{"formula": "(11-20) S1 Sb1 Sc2 surface", "sg": "R-3m", "case": "t_film = 9.5 Å", "xc": "DFT-PBEsol", "computed band gap E_g [eV]": 0.00}
{"formula": "Mg2CuAs2O8", "sg": "P-1", "case": "(001) surface, 12.4 Å film", "xc": "HISS", "ionisation energy [eV]": 9.60}
{"formula": "(0001) Cu1 Pd3 surface", "sg": "P6_3/mmc", "case": "t_film = 11.1 Å", "xc": "DFT (r2SCAN)", "density of states within about 0.2 eV of the Fermi energy [states/eV per atom]": 1.198}
{"formula": "Hf1 Ir1 Sn1", "case": "(110) thin film, approximately 9 Å thick, with Ru on the outermost Ir sites", "xc": "DFT (LDA)", "density of states within about 0.2 eV of the Fermi energy [states/eV per atom]": 0.863}
{"formula": "Ca3Zn", "sg": "Pnma", "case": "(010) surface, 5.0 Å film", "xc": "vdW-DF-cx", "electron work function [eV]": 1.16}
{"formula": "Sr6SiSn2", "sg": "P-62m", "xc": "PET-MAD-S 1.6 (machine-learned potential)", "Hill shear modulus [GPa]": 16.89, "polycrystalline Young's modulus (Hill) [GPa]": 42.62, "stiffness matrix element C11 [GPa]": 47.47, "stiffness matrix element C12 [GPa]": 20.45, "stiffness matrix element C13 [GPa]": 21.21, "stiffness matrix element C33 [GPa]": 47.30}
{"formula": "Y2PdAu3Ga4", "sg": "C222", "case": "Pb substituting for Ga (site 2 of 3), 1 in 12", "xc": "DFT-PBEsol", "density of states within about 0.4 eV of the Fermi energy [states/eV per atom]": 0.491}
{"formula": "(11-20) Cu2 Ga1 Ni3 surface", "sg": "P-3m1", "case": "t_film = 7.9 Å", "xc": "v2-sregTM", "electron work function [eV]": 4.92}
{"formula": "ordered Cd0.6Zn0.4S0.2Se0.8", "sg": "R3m", "xc": "Stillinger-Weber (force field)", "stiffness matrix element C44 [GPa]": 26.53, "ν (Hill average)": 0.276, "polycrystalline longitudinal sound velocity [km s⁻¹]": 4.361, "transverse wave speed c_T in a polycrystalline solid [km s⁻¹]": 2.427, "elastic-constant Debye temperature T_D [K]": 275.1}
{"formula": "ordered Mg0.25Cd0.5Hg0.25S", "sg": "I-42m", "case": "sulfur-site bromine, 1-in-16 replacement", "xc": "DFT-PBEsol", "substitution energy [eV]": 0.53}
{"formula": "Al2 O6 Sc1 Y1", "sg": "Pmn2_1", "xc": "hybrid DFT (HSE06)", "computed band gap E_g [eV]": 6.75}
{"formula": "HfNb2CN2", "sg": "I4mm", "xc": "PET-OMat-S (machine-learned potential)", "bulk elastic modulus [GPa]": 268}